At the PBE0-D3(BJ)//ωB97X-D3(BJ) level, gaseous WCp⁺ (quintet, cation of: (cyclopentadienyl)tungsten) (remark: the singlet is spin-contaminated, so the true gap may differ much; a ground state's spin is unsure; the ion may have a lower form) shows an E(singlet) − E(quintet) of 0.28 eV.
At the r2SCAN+rVV10 level, Mg-doped monoclinic HfO2 (P21/c) with Mg on 3.12% of cation sites and charge-compensating vacancies on 1.56% of O sites (film constrained in plane to the (111) net of the polar phase, biaxially strained by +1%, own lowest-energy orientation, alloy modeled by one Hf31MgO63 SQS) (remark: not checked against measurements) shows an energy relative to the polar orthorhombic Pca2_1 film of 24.8 meV per formula unit.
According to transition-state theory on HSE06-D3(BJ)//r2SCAN+rVV10, the reaction O-H* + MoO2Br2 → O-MoO2Br* + HBr at a full inhibitor layer of (dimethylamino)trimethylsilane (bound by SiMe3(NMe2) + H* → SiC3H9* + C2H7N; 2.7 per nm²), less one molecule per cell, on amorphous Al2O3 with 7.2 OH per nm² (1.11 nm² cell, gas at 10 Pa) (remark: not checked against measurements; one patch of a glass that a learned potential made; the slab has a lower form; with estimated vibrations) has a log10(r_net / s⁻¹) per site at 250 °C, competing reactions neglected of 4.1, a log10(r_net / s⁻¹) per site at 400 °C, competing reactions neglected of 4.1 and a log10(r_net / s⁻¹) per site at 550 °C, competing reactions neglected of 4.0.
At the DFT (r2SCAN) level, interstitial hydrogen adjacent to a native oxygen interstitial in β-Ga2O3 (space group C2/m) (charge -1, C1 but nearly Cs symmetry, atom: the defect's O, with 1 H, 3 Ga and 3 O as neighbours) shows a largest wavenumber from the one-atom partial Hessian (rest of the lattice frozen) of 952 cm-1, an Einstein wavenumber along the intermediate principal axis (all other atoms fixed) of 636 cm-1 and a lowest vibrational wavenumber from the single-atom partial Hessian (all other atoms frozen) of 451 cm-1.
At the r2SCAN with semicore states level, the 24 In atoms in a-InGaZnO4 cooled at a rate of 270 × 10¹² K/s (defect-free, melt-quenched sample 2) (remark: such values missed their lab check, which had only other elements; a learned potential made the glass) shows a mean absolute ¹¹⁵In quadrupolar coupling constant C_Q over all sites of 242 MHz, an average absolute nuclear quadrupole coupling constant (C_Q) of ¹¹⁵In for the 11 sites with 5-fold oxygen coordination of 251 MHz and an average absolute nuclear quadrupole coupling constant (C_Q) of ¹¹⁵In for the 12 sites with 6-fold oxygen coordination of 229 MHz.
At the DFT (PBEsol) level, monoclinic (P21/c) Hf0.5Zr0.5O2 with Sc on 12.5% of the cation sites and compensating vacancies on 3.12% of the O sites (clamped to the polar phase's (001) plane at +2% biaxial strain, in its own lowest orientation, one quasi-random Hf14Zr14Sc4O62 cell) (remark: not checked against measurements) shows a shortest lattice parameter of the pseudocubic cell of 5.138 Å, a length of the middle pseudocubic axis of 5.140 Å and a longest cell edge in the pseudocubic setting of 5.313 Å.
At the r2SCAN+rVV10 level, the reaction SiMe2(nBu)(NMe2) → SiMe2(nBu)* + NMe2* (SiMe2(nBu)(NMe2) = butyl(dimethylamino)dimethylsilane) on a-HfO2 with an OH site density of 6.7 sites/nm² (1.19 nm² periodic slab model) (remark: not checked against measurements; one patch of a glass that a learned potential made) shows a reaction energy from the separated reactants to the adsorbed products of 0.22 eV.
According to ωB97M-V/SMD//B3LYP-D4, H2O + GaCl2(SbH2)(H2O) → GaCl2(OH)(H2O) + SbH3 (in water) (in pure water, 1 M undissociated molecules, continuum solvation only) (remark: checked against only a few measurements) has a ΔG at 25 °C of 8.7 kJ/mol and an electronic reaction energy of 30.2 kJ/mol.
According to scalar-relativistic LDA, a two-atom system of uncharged S and V in free space (lowest-energy electronic solution found, vs. two non-interacting atoms) (remark: not checked against measurements) has an interaction energy at a separation of 0.2 Å of 7138.8 eV, an interaction energy at a separation of 0.25 Å of 4579.6 eV, an interaction energy at a separation of 0.3 Å of 3031.5 eV, an interaction energy at a separation of 0.35 Å of 2059.7 eV, an interaction energy at a separation of 0.4 Å of 1451.2 eV and an interaction energy at a separation of 0.45 Å of 1055.3 eV.
According to hybrid DFT (HSE06), polar orthorhombic (Pca21) ZrO2 with Mn on 6.25% of the cation sites and compensating vacancies on 3.12% of the O sites (no applied stress, one SQS realization with cell contents Zr30Mn2O62) (remark: not checked against measurements) has a lattice parameter a of 5.260 Å, a b of 5.054 Å and a lattice parameter c of 5.110 Å.
According to DFT (r2SCAN), an In atom (bonded to 5 O; to 6 O without the defect; 2.56 Å from the defect) at an O vacancy (charge +2; the missing O was bonded to 2 In and 1 Ga; nearest metals Ga at 2.4 Å, In at 2.6 Å, Ga at 3.2 Å, In at 3.3 Å and Zn at 3.4 Å) in amorphous InGaZnO_x (In/Ga/Zn molar ratio 3/1/2) (remark: not checked against measurements; a learned potential made the glass; without the cell's charged background, about 0.2 eV higher per unit of positive charge; with the core hole its sign may differ) has an initial-state In 1s core-level binding energy shift relative to the In average in the defect-free film of 0.30 eV and an initial-state indium 1s core-electron binding energy minus that of the same atom without the defect of 0.20 eV.
According to LAK on r2SCAN geometries, an O atom (bonded to 1 In and 3 Zn; 3.02 Å from the defect) at interstitial H (charge -1; as H on metal; nearest metals Zn at 1.7 Å, In at 1.9 Å, Zn at 2.5 Å, In at 2.9 Å and Zn at 3.2 Å) in amorphous InGaZnO_x (In/Ga/Zn molar ratio 1/1/4) (remark: such values missed their lab check; a learned potential made the glass; usually not the lowest form at this charge) has a ¹⁷O NMR quadrupolar coupling parameter C_Q of -1.89 MHz.
At the rev-vdW-DF2 level, the band of the N-H stretch of hydrogen-bonded NH bonded to two Si (the lower in wavenumber of 2 such; one mode per cell) at the reacting site after the step N-H* + SiH2I2 → N-SiH2I* + HI on β-Si3N4(0001) with 6.0 NH2 and 6.0 NH per nm² (1.5 nm² cell) (remark: such values missed their lab check in r2SCAN+rVV10; the product may have lower forms) shows a wave number (harmonic) of 3103 cm-1.
According to LAK, LiGa (space group Fd-3m) (r2SCAN structure) has a ρ₀λ product (constant mean free path approximation) of 64.3 ×10⁻¹⁶ Ω m².
According to rev-vdW-DF2//r2SCAN+rVV10, the reaction Ru(tmm)(CO)3 → Ru(tmm)(CO)2* + CO* (Ru(tmm)(CO)3 = tricarbonyl(trimethylenemethane)ruthenium) at a full inhibitor layer of CF3COOH (bound by CF3COOH → C2O2F3* + ½ H2; 5.6 per nm²) on pristine (100) surface of TiN (1.78 nm² periodic slab model) (remark: not checked against measurements; from a constrained structure, not a true saddle; its electronic state is in doubt) has an activation barrier from the adsorbed state of 6.16 eV.
According to ωB97M-V//ωB97X-D3(BJ), the gas-phase dissociative ionization e⁻ + SiMe2(iBu) → SiMe2 + iBu⁺ (rearranged) + 2 e⁻ (remark: not checked against measurements) has a thermochemical threshold at 0 K of 8.80 eV.
At the rev-vdW-DF2 level, AlH3Cl on the γ-TiAl(110) surface terminated by Al (remark: this method missed its lab check; a bond is so stretched that an adsorbate may be little more than its pieces) shows a formation energy with Al(s), HCl(g) and H2(g) as reference states of -2.56 eV.
At the rev-vdW-DF2 on r2SCAN+rVV10 geometries level, the reaction Si-N + HF → Si-F + H-N of one molecule with one Si-N bond in hydrogenated amorphous silicon carbonitride (SiCN:H) with 21% H (modelled as Si46N32C26H28) (at one 1.77 Å bond picked for a low transition state, with the attacked Si bonded to 1 H and 3 N, and the leaving N to 3 Si at angles of 113° and 116° to the bond) (remark: the same calculation in r2SCAN+rVV10 missed its lab check on reaction energies; the glass is a bond-switching model; this glass's gap and easiest reactions may be those of defects) shows an E(product) − E(empty glass) − E(free molecule) of -1.11 eV.
According to harmonic transition-state theory on r2SCAN+rVV10//rev-vdW-DF2, the surface dissociation step B2(ad) → 2 B(ad) on molybdenum(110) (remark: the same calculation in rev-vdW-DF2 missed its lab check on barriers; the saddle has no imaginary mode on a rigid slab) has a base-10 logarithm of the forward reaction rate constant in s⁻¹ at 200 °C of 8.5, a base-10 logarithm of the forward reaction rate constant in s⁻¹ at 300 °C of 9.4, a base-10 logarithm of the forward reaction rate constant in s⁻¹ at 400 °C of 10.0 and a log₁₀(k_−1/s⁻¹), reverse step, per site with θ = 1 for each reacting adsorbate, T = 300 °C of 10.7.
According to optB88-vdW//rev-vdW-DF2, the reaction CCHCHC(C)CCHO* → CCHCHC(C)C* + HCO* on Ru(0001) (remark: the same calculation in rev-vdW-DF2 missed its lab check) has an E_TS − E_IS, with the adsorbed reactant as initial state of 0.83 eV.
According to HSE06 ΔSCF, a C atom (bonded to 1 C at 1.64 Å and 3 Si at 1.91 to 1.93 Å; 1.3 Å into the 4H-SiC from the interface at the Si face (0001) of 4H-SiC) in a stack of model 4 of the polar SiO2/4H-SiC interfaces (remark: atoms' shifts narrowly missed their lab check; one small model of the interface) has a carbon 1s binding energy minus its average over the interior of the 4H-SiC of 0.74 eV.
At the hybrid DFT (HSE06) level, Pd3NaSi2 (space group Imm2) (DFT-r2SCAN optimised structure, c_0 < a_0 < b_0) shows a specific Sharvin conductance, (001) plane of 0.222 ×10¹⁵ S/m², a specific Sharvin conductance, (100) plane of 0.210 ×10¹⁵ S/m², a specific Sharvin conductance, (010) plane of 0.247 ×10¹⁵ S/m², a specific Sharvin conductance, (110) plane of 0.239 ×10¹⁵ S/m², a specific Sharvin conductance, (101) plane of 0.233 ×10¹⁵ S/m² and a specific Sharvin conductance, (011) plane of 0.232 ×10¹⁵ S/m².
According to rev-vdW-DF2, the surface reaction CH3C(CH2)(CH3)N(ads) → CH3C(CH2)CH3(ads) + N(ads) on ε-TaN(10-11) with N termination (remark: this method missed its lab check) has an E_TS − E_IS, with the adsorbed reactant as initial state of 0.71 eV.
According to r2SCAN+rVV10, polar orthorhombic (Pca21) HfO2 with Ce on 18.8% of the cation sites (stress-free, one quasi-random Hf26Ce6O64 cell) has an average effective coordination number of Ce of 6.8, an average bond length of Ce of 2.269 Å, an average effective coordination number of Hf of 6.7, an average bond length of Hf of 2.138 Å, an average effective coordination number of O of 3.4 and an average bond length of O of 2.155 Å.